Computed values

Task: estimate the DFT (r2SCAN) result for CaNb2Ir2 [I4/mmm, No. 139].
Answer: shear modulus G 54.5 GPa, elastic modulus (E) 147 GPa, lateral contraction ratio ν 0.34, mass density 9.84 g/cm3, K 156 GPa and universal anisotropic index 0.13